Computed values

| Compound | Case | Method | Remark | Result |
|---|---|---|---|---|
| clean Co(0001) surface | surface Co atom (bonded to 9 Co, and to 2 C of the adsorbate; 0.1 Å above the adsorbate-free surface's top heavy atom) beside intact adsorbed aniline, adsorbate coverage of 1.19 per nm² | r2SCAN on r2SCAN+rVV10 geometries | - | Bader charge of Co (ground state) 0.11 e; Bader charge of Co (with the core hole, counting its charge) 0.00 e; local spin moment of Co (ground state) 1.66 μB; local spin moment of Co (with the core hole) 0.37 μB |
| α-Al2O3(0001), hydroxylated, 15.3 bridging OH groups/nm² | reaction O-H* + (O)2AlMe* → (O)3Al* + CH4 (later ligand exchange; following O-H* + AlMe3 → O-AlMe2* + CH4 and then O-H* + O-AlMe2* → (O)2AlMe* + CH4; the grafted Al is bonded to one Al, two O and one OH of the surface), 1.37 nm² simulation cell | RPBE//r2SCAN+rVV10 | r2SCAN+rVV10 missed its lab check on barriers | activation barrier 2.22 eV |
| single H atom adsorbed on the bare Ta-terminated θ-TaN(0001) surface | - | transition-state theory on rev-vdW-DF2 | the same calculation in r2SCAN+rVV10 missed its lab check on barriers | rate per path of hopping in the easiest direction (25 °C) 3.4e+07 s⁻¹; rate per path of hopping in the easiest direction (100 °C) 4.7e+08 s⁻¹; rate per path of hopping in the easiest direction (250 °C) 9.9e+09 s⁻¹; rate per path of hopping in the easiest direction (400 °C) 5.5e+10 s⁻¹ |
| the hcp Ru(0001) / AlAu2-terminated P21/m AuAl(101) junction | listed from the bottom up, matched at 10:2 surface cells, strained by up to 2.7%, each crystal's close-packed rows turned from the last one's by 8° | r2SCAN + Landauer transport | this method missed its lab check on sharp joins of pure metals; an idealized interface; may not be converged | specific resistance 2.25 fΩ m²; mean electron reflection probability (incident from the lower Ru) 82.5 %; mean electron reflection probability (incident from the upper AuAl) 50.0 %; Landauer conductance per area 0.2944 ×10¹⁵ S/m² |